Calculated properties

| crystal | symmetry | system | theory | result |
|---|---|---|---|---|
| WF5 | C2/c | +1.2% biaxial strain in the (001) plane | r2SCAN+rVV10 | DOS near E$_{F}$ (about ±0.4 eV) 0.545 states/eV per atom; E$_{strain}$ 0.453 meV per atom; average of the two in-plane principal stresses (tension taken as positive) 0.442 GPa |
| rhombohedral NiPt$_{2}$Te$_{6}$ | No. 148 | - | rMS-RPBEl | DOS near E$_{F}$ (about ±0.4 eV) 0.442 states/eV per atom; mixing energy relative to PtTe$_{2}$ and NiTe$_{2}$ in the P-3m1 structure 5.979 meV per atom |
| Ta2TiCo9 | P-3m1 | +3% biaxial strain in the (0001) plane | WC | DOS near E$_{F}$ (about ±0.4 eV) 1.311 states/eV per atom |
| trigonal SnGeSi$_{4}$ | No. 156 | - | rMS-RPBEl | DOS near E$_{F}$ (about ±0.4 eV) 0.072 states/eV per atom |